formula; case; method; remark; result
Ir4 cluster adsorbed on the clean (1̄11) surface of monoclinic ZrO₂; lowest form found, unreacted with the surface; r2SCAN+rVV10; this method missed its lab check; "energy per atom relative to the bulk metal 2.65 eV; energy released per atom on forming the adsorbed cluster from free gas-phase atoms (positive if exothermic) 4.93 eV"
Mg5 cluster adsorbed on the clean (1̄11) surface of monoclinic HfO₂; lowest form found, unreacted with the surface; DFT (PBEsol); "the same calculation in r2SCAN+rVV10 missed its lab check; a cluster changed between flat and heaped in this method"; "energy per atom relative to the bulk metal 0.52 eV; energy released per atom on forming the adsorbed cluster from free gas-phase atoms (positive if exothermic) 1.19 eV; binding energy relative to separate adsorbed clusters of 3 and 2 atoms (positive if bound) 0.82 eV"